Simulation summary

- Fe5Sn2Si in Cmmm, -1.5% uniaxial strain along [010]: DFT-HSE06 (remark: not the ground state; doubtful: the run may have ended in a false, metastable or unconverged electronic or spin state) density of states within about 0.4 eV of the Fermi level 0.372 states/eV per atom, spin polarisation near the Fermi level -36.15 %, largest spin moment on one atom 3.072 μB
- C₆HfMo₂V₄Zr in Pm: DFT-PBEsol density of states within about 0.4 eV of the Fermi level 0.617 states/eV per atom